DFT results

With hybrid DFT (HSE06), we obtain for monoclinic Rh$_2$Ni$_4$In$_7$Sn in Pm a formation energy per atom of -0.16 eV atom⁻¹. Calculations on tetragonal In$_2$GaAs$_3$ in I4/mmm with DFT (r2SCAN) yield a formation energy per atom of -0.09 eV atom⁻¹. Calculations on tetragonal Ca$_2$ScSbO$_6$ in P4/mmm with DFT (r2SCAN) yield a formation energy per atom of -2.81 eV atom⁻¹. With PET-MAD-S 1.6 (machine-learned potential), we obtain for tetragonal ordered Hf$_{0.5}$Zr$_{0.5}$C in P4/mmm a formation energy per atom of -1.09 eV atom⁻¹. Calculations on orthorhombic Co$_5$Ni$_3$Pt$_2$ in Amm2 with optPBE-vdW (remark: doubtful: it includes the strain energy of another functional's geometry) yield a formation energy per atom of 0.01 eV atom⁻¹. Calculations on tetragonal La$_2$HfRh$_4$Sn$_3$ in P$\bar{4}$m2 with DFT (r2SCAN) yield a formation energy per atom of -0.84 eV atom⁻¹. Calculations on rhombohedral MgIn$_2$SiSe$_6$ in R$\bar{3}$ with SevenNet-l3i5 (machine-learned potential) yield a formation energy per atom of -0.49 eV atom⁻¹. With DFT (PBEsol), we obtain for hexagonal InAlS$_3$ in P6$_3$/mmc a formation energy per atom of -0.76 eV atom⁻¹. With OFR2, we obtain for tetragonal SrPdAl$_3$ in I4mm a formation energy per atom of -0.55 eV atom⁻¹. Calculations on Cs2TlScCl6 in P4/mmm with DFT (r2SCAN) yield a formation energy per atom of -2.00 eV atom⁻¹. With PET-OMAD-S (machine-learned potential), we obtain for tetragonal LuZrInAl in P4mm a formation energy per atom of -0.43 eV atom⁻¹. With DFT (PBEsol), we obtain for rhombohedral CsRb$_3$Gd$_4$Se$_8$ in R$\bar{3}$m a formation energy per atom of -1.75 eV atom⁻¹. With PET-OMAD-S (machine-learned potential), we obtain for orthorhombic Nb$_2$Ag in Fmmm a formation energy per atom of 0.11 eV atom⁻¹. Calculations on cubic Rb$_2$AuNiF$_6$ in Fm$\bar{3}$m with LAK (remark: doubtful: it includes the strain energy of another functional's geometry) yield a formation energy per atom of -2.41 eV atom⁻¹. Calculations on rhombohedral BSiSbN$_4$ in R3 with MS2 (remark: doubtful: it includes the strain energy of another functional's geometry) yield a formation energy per atom of -0.31 eV atom⁻¹. With SCAN+rVV10, we obtain for rhombohedral AlB$_4$NP$_4$ in R3m a formation energy per atom of -0.20 eV atom⁻¹. With DFT (r2SCAN), we obtain for tetragonal YAu$_4$Li$_2$ in I4/mmm a formation energy per atom of -0.72 eV atom⁻¹. With SevenNet-0 (machine-learned potential), we obtain for monoclinic La$_2$YIn$_3$Te$_6$ in C2/m a formation energy per atom of -1.06 eV atom⁻¹. With hybrid DFT (HSE06), we obtain for rhombohedral Ta$_3$Mo$_5$ in R32 (remark: doubtful: it includes the strain energy of another functional's geometry) a formation energy per atom of 0.01 eV atom⁻¹. Calculations on Cu2O in P42/mnm with DFT (LDA) yield a formation energy per atom of -0.39 eV atom⁻¹. Experiment gives Cu2O (cubic, Pn-3m) a formation enthalpy of -168.6 kJ/mol. Calculations on tetragonal La$_5$OsSe$_4$ in I4/m with DFT (r2SCAN) yield a formation energy per atom of -1.83 eV atom⁻¹. Calculations on tetragonal ScTiMn$_4$ in P4/mmm with DFT (PBEsol) yield a formation energy per atom of -0.07 eV atom⁻¹. Calculations on hexagonal BaMgSi in P6$_3$/mmc with MACE-MPA-0 (machine-learned potential) yield a formation energy per atom of -0.29 eV atom⁻¹. With DFT (PBEsol), we obtain for tetragonal Zr$_2$IrNi$_3$Si$_4$ in P$\bar{4}$m2 a formation energy per atom of -0.92 eV atom⁻¹. With PET-OMat-S (machine-learned potential), we obtain for orthorhombic RhCo$_3$ in Imm2 a formation energy per atom of 0.03 eV atom⁻¹. With PET-OMAD-S (machine-learned potential), we obtain for tetragonal CaSnSb$_2$ in I$\bar{4}$2d a formation energy per atom of -0.28 eV atom⁻¹. Calculations on tetragonal FeNi$_2$Ga in P4/mmm with RPA@PBEsol (remark: doubtful: it includes the strain energy of another functional's geometry) yield a formation energy per atom of -0.24 eV atom⁻¹. Calculations on monoclinic Nb$_5$Ag$_3$ in C2/m with DFT (PBEsol) yield a formation energy per atom of 0.29 eV atom⁻¹. With optB88-vdW, we obtain for tetragonal Ba$_2$Cd$_2$AsSbF$_2$ in P4mm (remark: doubtful: it includes the strain energy of another functional's geometry) a formation energy per atom of -2.04 eV atom⁻¹. With BLYP, we obtain for hexagonal VCu$_3$ in P6$_3$/mmc (remark: doubtful: it includes the strain energy of another functional's geometry) a formation energy per atom of 0.18 eV atom⁻¹. Calculations on W3Ir2Ni in P4/mmm with DFT (LDA) yield a formation energy per atom of -0.17 eV atom⁻¹. With vdW-DF2, we obtain for rhombohedral Ni$_3$O$_8$ in R$\bar{3}$ (remark: doubtful: it includes the strain energy of another functional's geometry) a formation energy per atom of -0.60 eV atom⁻¹.